First-principles data

amorphous Ga-Zn oxide (Ga:Zn = 5:1), Zn atom (bonded to 3 O; to 4 O without the defect; 1.59 Å from the defect) at an O vacancy (charge 0; the missing O was bonded to 2 Ga and 1 Zn; nearest metals Zn at 1.6 Å, Ga at 1.7 Å, Ga at 1.7 Å, Ga at 3.2 Å and Ga at 3.7 Å)
functional: LAK on r²SCAN geometries
remark: such values missed their lab check; a learned potential made the glass
C_Q (e²qQ/h) of ⁶⁷Zn: 23.4 MHz

Ge(100)-(2×1):H with one H per dimer atom, etch step (*Ge)2GeF2 + HF(g) + NH3(g) → (*Ge)GeF3 + *GeH + NH3(g) (HF breaking the Ge-Ge back bond, with NH3 as the proton's relay; once the site has reacted with 1 HF), 1.28 nm² cell
functional: HSE06-D3(BJ)//r²SCAN+rVV10
remark: not checked against measurements
total binding energy of the two coadsorbed reactants relative to the free molecules and surface (negative if bound): -1.09 eV
reaction energy from separated reactants to separated products: 0.06 eV
energy of the adsorbed products relative to the separated reactants: -0.23 eV
desorption energy E_des of the volatile product: 0.30 eV